DFT results

[AM05] K2NiF4-type Rb₂NiF₄, neutral Rb vacancy defect, pure-element reservoirs, 28-atom supercell (remark: doubtful: it includes the strain energy of another functional's geometry): energy of formation = 4.12 eV
[TM] SrPdSb (space group #194), Au on the Pd site, substituted fraction x = 1/12: density of states N(E) averaged over approximately E_F ± 0.4 eV = 0.563 states/eV per atom
[PBEsol] Ir2Si (space group Pnma), (001) surface, 15.3 Å film: vacuum work function = 5.12 eV
[r2SCAN] hexagonal YSi₂, Zn on the Si site, substituted fraction x = 1/16: ΔE_sub = -0.88 eV
[r2SCAN] SrMgTiPt2 (space group I-4m2), (100) surface, 4.3 Å film: surface energy γ = 1.17 J m⁻²
[GFN1-xTB (tight binding)] CuAg3Cd2I8 (space group C2): hole eff. mass (directional harmonic avg.) = 0.896 m_e, mixing energy relative to Ag₂CdI₄ and Cu₂CdI₄ in the I4̄2m structure = -2.761 meV/atom
[TASK] AlN (space group #216), Na on the Al site, substituted fraction x = 1/27: M_tot per cell = 1.996 μB, highest spin moment of any atom = 0.305 μB
[LAK] Pd₂SbTe₃ (space group #147), Bi on the Sb site, substituted fraction x = 1/6 (remark: doubtful: it includes the strain energy of another functional's geometry): ΔE_sub = 0.03 eV
[PET-OMat-S+D3(BJ) (machine-learned potential)] Ba₂CaAl₂P₄ (space group #12): modulus of rigidity (Hill average) = 31.44 GPa, Hill Young's modulus E_H = 78.15 GPa, Hill-averaged Poisson ratio = 0.243, polycrystalline P-wave velocity = 4.971 km s⁻¹, polycrystalline shear wave velocity = 2.897 km s⁻¹, Debye temperature Θ_D from the average sound velocity = 330.5 K
[HISS] Sc₄FeCo₃(100) (space group #139), 8.7 Å thick: calculated E_gap = 0.00 eV
[HSE06] BeCd₃S₂Te₂(112̄0) (space group #160), 4.2 Å thick: calculated direct band gap = 3.161 eV
[MACE-MPA-0 (machine-learned potential)] CoPd₃(100) (space group #139), 5.7 Å thick: surface energy γ = 1.68 J m⁻²
[SCAN+rVV10] Sc₂GaAlN₄ (space group #6), Cd on the Ga site, substituted fraction x = 1/4: M_tot per cell = 1 μB, highest spin moment of any atom = 0.431 μB
[LDA] SrMg₂Rh (space group #160) (remark: doubtful: it includes the strain energy of another functional's geometry): E_f = -0.20 eV/atom
[HISS] CaY2Ru (space group P4/mmm), (110) surface, 12.0 Å film (remark: doubtful: it includes the strain energy of another functional's geometry): surface energy γ = 1.07 J m⁻²
[rev-vdW-DF2] TaWS4 (space group Pmmn): density of states N(E) averaged over approximately E_F ± 0.4 eV = 0.438 states/eV per atom
[HSE06] Ti5Nb (space group Amm2), (010) surface, 6.5 Å film: calculated E_gap = 0.00 eV
[r²SCAN+D4] BaSiF₆ (space group #225): electron effective mass m* = 0.63 m_e
[r2SCAN] Mg₂Pd₁₀AlGa₃ (space group #38): atomic volume = 14.8 Å^3/atom
[HSEsol] Fe5Si (space group Cmmm), (010) surface, 17.7 Å film: magnetic moment per atom = 2.20 μ_B/atom
[PBEsol] K₂CuPbN₆O₁₂ (space group #69): spin polarisation of the electronic states near the Fermi level = -41.49 %, highest spin moment of any atom = 0.446 μB
[r2SCAN] ReCl₂Br₂ (space group #71), Se on the Cl site, substituted fraction x = 1/12: M_tot per cell = 1 μB, highest spin moment of any atom = 1.496 μB
[N12] ordered SrS₀.₂Se₀.₈ (space group #139), neutral Se vacancy defect (site 1 of 2), pure-element reservoirs, 30-atom supercell (remark: doubtful: it includes the strain energy of another functional's geometry): energy of formation = 4.24 eV
[LDA] Mo₂Ga₂C (space group #194): E_f = -0.22 eV/atom